Simulation summary

RPBE predicts that a CsCl-type NiAl bicrystal with Cu-for-Ni substitution at its Σ5 (310)[001] symmetric tilt boundary (solute coverage 1.29 atoms/nm²) (remark: not checked against measurements) has a minimum E_seg with respect to an equivalent bulk NiAl site (negative if bound) of -0.25 eV.